Computed values

compound & space group & system & method & remark & result \\
\hline
rhombohedral ScTl₂InBr₆ & R3 & substitutional selenium on the bromine site (site 2 of 2), 1 in 18 & GGA-PBEsol & doubtful: the moment doesn't fit the electron count, so bands are partly filled on this k-mesh & total spin moment m_s of the cell 0.778 μB; maximum spin magnetic moment on a single atom 0.184 μB \\
cubic VW₃ & Fm3̄m & (110) slab, 8.8 Å film & mBEEF & doubtful & density of electronic states g(E) within roughly 0.2 eV on either side of the Fermi level 0.660 states/eV per atom \\
cubic ScCoCuSn & F4̄3m & neutral copper-site vacancy, 32-atom cell & PBEsol+DMFT & - & largest local d moment surviving at long times in the paramagnet 0.734 μB; largest instantaneous d-shell magnetic moment 1.476 μB \\
tetragonal RuRh₂Al₃ & P4/mmm & neutral boron interstitial, 24-atom cell & r²SCAN & - & density of electronic states g(E) within roughly 0.4 eV on either side of the Fermi level 0.235 states/eV per atom \\
hexagonal CaY₂Ag₆ & P6/mmm & (101̄0) slab, 7.0 Å film & GGA-PBEsol & - & density of electronic states g(E) within roughly 0.2 eV on either side of the Fermi level 0.584 states/eV per atom \\
orthorhombic Ga₂AlN₂P & Imm2 & neutral aluminum-site vacancy, 30-atom cell, from the pure elements & PET-OMat-S (machine-learned potential) & - & formation energy 3.86 eV \\
rhombohedral MnBi₂GeS₆ & R3 & neutral manganese-on-bismuth antisite (site 2 of 2), 30-atom cell, from the pure elements & r2SCAN+rVV10 & not the ground state; doubtful: it includes the strain energy of another functional's geometry & formation energy -0.80 eV \\
orthorhombic Ti₃Ta₂NbGeSi₂ & Amm2 & - & GGA-PBEsol & - & E_form -0.65 eV atom⁻¹ \\
tetragonal YPd₇Si₂ & I4/mmm & - & GGA-PBEsol & - & elastic constant C33 262.6 GPa; elastic constant C44 42.35 GPa; ν_H 0.348; longitudinal acoustic velocity (polycrystalline average) 5.072 km/s; transverse elastic wave velocity in the polycrystal 2.450 km/s; θ_D^el 327.3 K \\
tetragonal La₄Cu₈Ge₂Sb₅P & I4̄2m & - & r²SCAN & - & crystal density 7.557 g/cm3; nearest-neighbor distance averaged over all atoms 2.667 Å; lattice constant a 6.290 Å; c-axis lattice parameter 20.54 Å; mean nearest-neighbour (NN) distance of antimony for a coordination number of 4 2.635 Å; mean nearest-neighbour (NN) distance of phosphorus for a coordination number of 4 2.328 Å \\
monoclinic CrRu₅ & Cm & - & GGA-PBEsol & - & density of electronic states g(E) within roughly 0.2 eV on either side of the Fermi level 0.910 states/eV per atom; G_VRH 199.0 GPa; Young's modulus (Voigt–Reuss–Hill average) 498.3 GPa; ν_H 0.252; longitudinal acoustic velocity (polycrystalline average) 7.118 km/s; transverse elastic wave velocity in the polycrystal 4.099 km/s \\
rhombohedral PbSnSSe & R3̄m & - & r2SCAN+rVV10 & - & computed E_gap (HOMO-LUMO) 0.000 eV \\
tetragonal InGa₃P₂As₂ & P4̄m2 & neutral hydrogen interstitial, 32-atom cell, from the pure elements & DFT-LDA & doubtful: it includes the strain energy of another functional's geometry & formation energy 1.17 eV \\
tetragonal ScHfTi₂Sb₂ & I4mm & substitutional tantalum on the titanium site, 1 in 10 & r2SCAN+D3(BJ) & - & energy of substitution 0.46 eV \\
tetragonal Ba₂CuO₄ & I4/mmm & substitutional cobalt on the copper site, 1 in 5 & HSE & doubtful: the cells may differ in a second way, such as a distortion that only some of them made, so their differences needn't come from the stated change & energy of substitution -2.99 eV \\
cubic Sc₅CuS₈ & F4̄3m & neutral copper-on-sulfur antisite (next to 4 Sc), 28-atom cell & HSE & - & computed largest gap near E_F 1.939 eV; computed E_gap (HOMO-LUMO) 0.000 eV \\
rhombohedral SrCa₂Mg₂Ga₂ & R3̄m & - & GGA-PBEsol & - & E_form -0.27 eV atom⁻¹ \\
monoclinic Sc₅SbSe₅ & C2/m & (100) slab, 17.3 Å film & DFT-LDA & doubtful: it includes the strain energy of another functional's geometry & surface energy σ 1.47 J/m² \\
Zr3Fe2Rh & P4/mmm & neutral Zr vacancy (next to 8 Fe and 6 Zr), 24-atom cell, from the pure elements & GGA-PBEsol & - & formation energy 3.53 eV \\
monoclinic Hf₂Au₈Zn & C2/m & neutral gold-on-hafnium antisite, 33-atom cell & vdW-DF3-opt1 & - & density of electronic states g(E) within roughly 0.4 eV on either side of the Fermi level 0.323 states/eV per atom \\
cubic Rh₆SnSb & Fm3̄m & neutral tin-site vacancy, 32-atom cell, from the pure elements & vdW-DF2 & doubtful: it includes the strain energy of another functional's geometry & formation energy 0.93 eV \\
Pt5Pd3 & P4/mmm & - & EAM (force field) & - & softest optical mode frequency at q = 0 (negative if unstable) 40.97 cm^-1 \\
tetragonal Au₂AgAl & P4/mmm & neutral silver-on-gold antisite, 32-atom cell, from the pure elements & HSE & doubtful: it includes the strain energy of another functional's geometry & formation energy 0.33 eV \\
trigonal MoN & P3m1 & substitutional chromium on the molybdenum site, 1 in 18 & r²SCAN & - & lattice constant a 2.860 Å; c-axis lattice parameter 2.831 Å; average distance from the dopant site to its 6 nearest neighbors 2.202 Å; change in cell volume per atom -0.456 % \\
orthorhombic ZrGe₃ & Cmcm & - & GGA-PBEsol & - & atomic volume 17.9 Å3/atom \\
orthorhombic LaNbO₄ & Cmc2₁ & (110) slab, 7.6 Å film & DFT-LDA & doubtful: it includes the strain energy of another functional's geometry & surface energy σ 1.06 J/m² \\
tetragonal Co₄Cu & I4/m & (110) slab, 11.7 Å film & MEAM (force field) & - & surface energy σ 2.16 J/m² \\
orthorhombic CuPt₇Au & Imm2 & - & GGA-PBEsol & - & E_form -0.01 eV atom⁻¹ \\
hexagonal YHfPt₄Ga₂ & P6̄m2 & (112̄0) slab, 4.3 Å film & HSE & - & vacuum work function 4.22 eV \\
orthorhombic Pb₅STeSe₃ & Imm2 & - & r²SCAN & - & harmonic average of the effective mass of holes over crystal directions 0.133 m0 \\
rhombohedral V₃Mo₃Sb₂ & R32 & (101̄0) slab, 8.1 Å film & r²SCAN & - & density of electronic states g(E) within roughly 0.2 eV on either side of the Fermi level 0.781 states/eV per atom \\
tetragonal Ir₂Pt & I4/mmm & (100) slab, 8.2 Å film & optB88-vdW & - & vacuum work function 5.45 eV \\